DFT results

| compound | symmetry | theory | result |
|---|---|---|---|
| (102)-oriented SbTeBr surface | Pnma, no. 62 | r2SCAN+D4 | surface energy 0.22 J/m² |
| K₄ZrTe₄ | P2₁/c, no. 14 | r2SCAN meta-GGA | calculated band gap 2.39 eV |